When rhombohedral Ni3TlBiS2 (R-3m) is calculated with r2SCAN, the average volume per atom is 17.7 Å^3/atom.